Computed values

Cu1 O2 Rb5 Te1 (space group #123), in the unit cell of Cs₅CuO₂Te; SevenNet-0 (machine-learned potential); bulk modulus B0: 10 GPa
Cd1 Ge1 O6 Te1 (space group #162), ε_biax = -1% in the (0001) plane; rev-vdW-DF2; mean atomic volume: 12.6 A^3/atom
Co7 Cu1 (space group #44); GGA-PBEsol; mean atomic volume: 10.5 A^3/atom
VPt2SSe5 (space group P3m1), spins alternating (0001) planes; r²SCAN+rVV10 (remark: doubtful: it includes the strain energy of another functional's geometry); relative energy vs. FM start: 0.17 meV per V atom